crystal  symmetry  system  method  remark  energy of substitution [eV]
Hf2Zr2C3O  R-3m, #166  N_O, 1/4 substitution  BEEF-vdW  doubtful: it includes the strain energy of another functional's geometry  1.66
SrRh6Sb3As  P-6m2, #187  Ni_Rh (11-fold site), 1/18 substitution  r2SCAN  -  0.82
Ag3Zn4Al2  C2/m  Cu substituting for Ag (next to 2 Ag, 4 Al and 6 Zn), 1 in 12  r2SCAN  -  -0.12
Rh7Pt  Fm-3m, #225  Zn_Pt, 1/4 substitution  PBEsol  -  -0.25
Mg3CdO4  Cmmm  Hg substituting for Cd, 1 in 4  LDA  -  1.98
Nb2Cr3Co  R-3m, #166  Fe_Co, 1/4 substitution  r²SCAN+rVV10  doubtful: the cells may be in different spin or electronic states, so their differences needn't come from the stated change  -0.88
Cu2ZnSiSe2Te2  C2, #5  Sb_Si, 1/4 substitution  HSE06  doubtful: it includes the strain energy of another functional's geometry  1.37
MgNiAu6  P4/mmm, #123  Ca_Mg, 1/4 substitution  r2SCAN  -  -0.22
tribarium silicate  I4/mcm, #140  Ru_Si, 1/4 substitution  r²SCAN+D3(BJ)-ATM  -  8.50
Ba4Nb2O9  P63/m, #176  Ta_Nb, 1/4 substitution  HSE06  doubtful: it includes the strain energy of another functional's geometry  -0.63
Ti10Al3Sb3  P-62m  Sn substituting for Sb, 1 in 6  PBEsol  -  0.51
TaCrGaC  P-6m2  W substituting for Ta, 1 in 8  HSE06  -  1.15
Sn2Ge2Se3Te  Pm, #6  I_Se (site 4 of 6), 1/12 substitution  r²SCAN+rVV10  -  0.74
IrGe4  P3121, #152  Lu_Ir, 1/6 substitution  TM  doubtful: it includes the strain energy of another functional's geometry  2.00
Ag7In  Fm-3m  Al substituting for In, 1 in 4  PBEsol  -  -0.12
AgInGa5  P4/mmm, #123  Mg_Ag, 1/8 substitution  PET-OMat-S (machine-learned potential)  doubtful: it relaxed to a cell whose proportions differ from the given one's by over 8%  -0.45